Simulation summary

Within HISS, the (100) surface of Zn7Al (I4/mmm) (9.7 Å film) is found to have a mean density of states in a window of roughly ±0.2 eV centred on EF of 0.301 states/eV per atom.